Simulation summary

formula  symmetry  system  method  remark  result
Hf3SSe2Te3  P3m1, no. 156  Cl dopant on a Te site (ClTe) (site 2 of 3), 16.7% Cl  DFT-r2SCAN  -  density of states within about 0.4 eV of the Fermi level 0.274 states/eV per atom
CuAl2-type AgIn2  -  neutral N interstitial defect (N_i), 24-atom cell  DFT (LDA)  -  density of states within about 0.4 eV of the Fermi level 0.397 states/eV per atom
Sn2Ge2Se7O  -  sheet  DFT-PBEsol  -  density of states within about 0.4 eV of the Fermi level 0.197 states/eV per atom
ordered SnSSe0.5Te0.5  P3m1, no. 156  -  PBE+D3(BJ)  doubtful  density of states within about 0.4 eV of the Fermi level 0.248 states/eV per atom
ordered Ge0.5Si2Sn0.5C2  P3m1, no. 156  -  DFT-r2SCAN  -  density of states within about 0.4 eV of the Fermi level 0.106 states/eV per atom
MoReS2Se2  P1  N substituting for S (site 4 of 4), 1 in 8  PBE+D3(BJ)  -  density of states within about 0.4 eV of the Fermi level 0.351 states/eV per atom
C15 MgCu2  -  -  DFT-PBE  -  density of states within about 0.4 eV of the Fermi level 0.411 states/eV per atom
NbW2MoSe8  P3m1  N substituting for Se (site 4 of 8), 1 in 24  DFT (LDA)  -  density of states within about 0.4 eV of the Fermi level 0.267 states/eV per atom
NbWCSi  Pmm2, no. 25  N dopant on a C site (NC), 25% N  DFT-PBEsol  -  density of states within about 0.4 eV of the Fermi level 0.415 states/eV per atom
ordered NiGe0.25Si0.75  R3, no. 146  Pd dopant on a Ni site (PdNi) (next to 1 Ge, 6 Ni and 6 Si), 6.25% Pd  DFT-PBEsol  -  density of states within about 0.4 eV of the Fermi level 0.393 states/eV per atom
CrTaS4  P-6m2, no. 187  neutral vacancy on the Cr sublattice (VCr), 24-atom cell  rev-vdW-DF2  doubtful: the cell, or its vacuum, may be too small for this result  density of states within about 0.4 eV of the Fermi level 0.596 states/eV per atom; spin polarisation near the Fermi level 7.07 %; net spin moment of the cell 1.766 μB; largest spin moment on one atom 0.812 μB
CoZnO2  R-3m, no. 166  Cr dopant on a Co site (CrCo), 1 in 7  DFT-PBEsol  not the ground state  density of states within about 0.4 eV of the Fermi level 0.481 states/eV per atom; spin polarisation near the Fermi level -95.05 %; net spin moment of the cell 20.01 μB; largest spin moment on one atom 2.761 μB
Ba3P  P-31m  La substituting for Ba, 1 in 18  BLYP  -  density of states within about 0.4 eV of the Fermi level 0.885 states/eV per atom
dhcp Co  P63/mmc, no. 194  Fe at a substitutional site (FeCo) (site 2 of 2), 25% Fe  DFT-r2SCAN  -  density of states within about 0.4 eV of the Fermi level 0.855 states/eV per atom; spin polarisation near the Fermi level -69.60 %; net spin moment of the cell 7.948 μB; largest spin moment on one atom 2.761 μB
ZrTi3Si4  Pm  neutral Ti vacancy (site 3 of 3), 32-atom cell  DFT-r2SCAN  -  density of states within about 0.4 eV of the Fermi level 0.441 states/eV per atom
TiHfCN  P4mm, no. 99  Zr dopant on a Hf site (ZrHf) (next to 4 C and 2 N), 25% Zr  r2SCAN+rVV10  -  density of states within about 0.4 eV of the Fermi level 0.253 states/eV per atom
Be4PdZn  F-43m, no. 216  Al dopant on a Zn site (AlZn), 1 in 4  DFT-PBE  -  density of states within about 0.4 eV of the Fermi level 0.145 states/eV per atom
W2MoN3  P-6m2, no. 187  neutral vacancy on the Mo sublattice (VMo), 24-atom cell  DFT-PBE  -  density of states within about 0.4 eV of the Fermi level 0.453 states/eV per atom
Co2NiCu2Al5  P4mm, no. 99  Si dopant on an Al site (SiAl) (site 1 of 5), 10% Si  DFT-PBEsol  doubtful: the run may have ended in a false, metastable or unconverged electronic or spin state  density of states within about 0.4 eV of the Fermi level 0.398 states/eV per atom; spin polarisation near the Fermi level -3.87 %; net spin moment of the cell 0.675 μB; largest spin moment on one atom 0.323 μB
WMoSi2C4  P3m1  Ga substituting for Si (site 1 of 2), 1 in 8  DFT-r2SCAN  -  density of states within about 0.4 eV of the Fermi level 0.385 states/eV per atom
NbWSi4  Cmmm, no. 65  -  DFT-PBEsol  -  density of states within about 0.4 eV of the Fermi level 0.266 states/eV per atom
cubic Laves phase LaIr2  -  Hf dopant on a La site (HfLa), 1 in 8  DFT-PBEsol  -  density of states within about 0.4 eV of the Fermi level 0.726 states/eV per atom
rock-salt ZrN  Fm-3m  -  r2SCAN+rVV10  -  density of states within about 0.4 eV of the Fermi level 0.313 states/eV per atom
Ni8GeSi3  Pm  -  DFT-r2SCAN  -  density of states within about 0.4 eV of the Fermi level 0.410 states/eV per atom